Calculated properties

bare Cu(100), surface Cu atom (bonded to H and 8 Cu; level with the adsorbate-free surface's top heavy atom; one of 4 alike) beside the adsorbed product of the step H2O → OH* + H* (H2O dissociates at a bond to H), coverage 0.99 per nm²
functional: PBEsol ΔSCF on r2SCAN+rVV10 geometries
remark: the product may have lower forms
core-level Cu 2p3/2 binding energy (from the Fermi level, calibrated to one measured line): 932.63 eV
core-level Cu 2p3/2 binding-energy shift (relative to the substrate's own line): -0.18 eV